Q: What does TASK give for GaAlP2Te4Se4 [P1] (uniaxial strain ε = +0.5% along [100]) (remark: doubtful)?
A: The directional harmonic mean hole mass ⟨1/mh*⟩⁻¹ is 0.797 m_0.

Task: estimate the r²SCAN+D3(BJ) result for C2H9N4Te4P [Cc] (at 2.5 GPa).
Answer: directional harmonic mean hole mass ⟨1/mh*⟩⁻¹ 0.927 m_0

Q: What does MVS give for pyrochlore Ta2Ca2O7 (uniaxial strain ε = +0.5% along [110])?
A: The directional harmonic mean hole mass ⟨1/mh*⟩⁻¹ is 1.718 m_0.

Q: What does HLE17 give for C5H13Cl3N2Cd [P21] (at the lattice parameters of C5H13Cl3N2Zn)?
A: The directional harmonic mean hole mass ⟨1/mh*⟩⁻¹ is 3.914 m_0.

Q: What does TM give for TiHgCdSe4 [I-4]?
A: The directional harmonic mean hole mass ⟨1/mh*⟩⁻¹ is 0.663 m_0.

Q: What does PBEsol give for Zn2CuP2O8 [P-1]?
A: The directional harmonic mean hole mass ⟨1/mh*⟩⁻¹ is 2.609 m_0 and the maximum atom-resolved spin moment is 0.616 Bohr magnetons.

Q: What does r2SCAN give for AlAgSiSe4 [I-4]?
A: The directional harmonic mean hole mass ⟨1/mh*⟩⁻¹ is 0.922 m_0.

Q: What does rev-vdW-DF2 give for Zr2Sn2S7Se [P3m1]?
A: The directional harmonic mean hole mass ⟨1/mh*⟩⁻¹ is 0.307 m_0 and the median optical transition energy is 4.050 eV.

Task: estimate the PBEsol result for cristobalite-type GeO2 [P41212].
Answer: directional harmonic mean hole mass ⟨1/mh*⟩⁻¹ 2.706 m_0

Q: What does HLE16 give for CdHgZn4S6 [P3m1]?
A: The directional harmonic mean hole mass ⟨1/mh*⟩⁻¹ is 0.825 m_0.

Q: What does BEEF-vdW give for ZnYKCl6 [P312] (remark: doubtful)?
A: The directional harmonic mean hole mass ⟨1/mh*⟩⁻¹ is 3.633 m_0.

Task: estimate the r2SCAN result for Sn2Hg2ZnSe5 [I-4m2].
Answer: directional harmonic mean hole mass ⟨1/mh*⟩⁻¹ 1.792 m_0

Q: What does mTASK give for BaZnGe2O6 [R-3] (remark: doubtful)?
A: The directional harmonic mean hole mass ⟨1/mh*⟩⁻¹ is 2.155 m_0.

Task: estimate the PBEsol result for NiBaO3 [P63mc] ((10-10) in-plane biaxial strain of -1%).
Answer: directional harmonic mean hole mass ⟨1/mh*⟩⁻¹ 1.997 m_0, E_strained − E_unstrained 1.622 meV per atom and mean in-plane stress σ∥ (positive = tensile) -1.870 GPa

Q: What does r2SCAN give for NaCl ((110) in-plane biaxial strain of +2.25%)?
A: The directional harmonic mean hole mass ⟨1/mh*⟩⁻¹ is 1.360 m_0, the E_strained − E_unstrained is 1.785 meV per atom and the mean in-plane stress σ∥ (positive = tensile) is 0.891 GPa.

Task: estimate the PBEsol result for CoCdCsH6 [P312] (external pressure of 3 GPa) (remark: doubtful).
Answer: directional harmonic mean hole mass ⟨1/mh*⟩⁻¹ 7.801 m_0